Li₂NbO₆Ta (R3, No. 146), neutral Li-on-Nb antisite (Li_Nb), 40 atoms per supercell; DFT-PBE; average outward relaxation of the first-neighbor shell around the defect 0.134 Å; maximum host-atom displacement 0.224 Å
cobalt monophosphide, film with its surfaces parallel to the (100) planes, approximately 8 Å thick; DFT (LDA); calculated bandgap 0.00 eV